## In8N4P2SbAs (#8)
HSE06 hybrid DFT results
remark: doubtful: it includes the strain energy of another functional's geometry
formation energy referenced to the R3m phases of In4N2PAs and In4N2PSb: 3.532 meV atom⁻¹